crystal; space group; system; theory; remark; net magnetization [Bohr magnetons per atom]
CoCuO3; #148; (11-20) slab, 4.8 Å thick; PBEsol; doubtful; 0.0